PBEsol predicts that GaAlNP (P3m1) (at 6 GPa) has a length of lattice vector a of 3.445 Å, a lattice parameter c of 11.49 Å, a mass density of 3.986 g/cm3, a ⟨d_NN⟩ of 2.043 Å, a shortest center-to-vertex distance in the Al coordination polyhedron of 1.872 Å and a distance from Al to its farthest first-shell neighbor of 2.298 Å.
PBE gives cubic NaBaZrBiO6 (F-43m) (-2.4% (001) biaxial strain) an average electron effective mass of 0.34 m₀.
r²SCAN predicts that rhombohedral TlGa3AlAs5 (R3m) has a calculated band gap of 0.0 eV.
rev-vdW-DF2 predicts that alpha-GeS (biaxially strained by +3.6% in the (100) plane, cell otherwise fixed) (remark: without LO-TO splitting) has a highest phonon wavenumber at q = 0 (without LO–TO splitting) of 320 1/cm.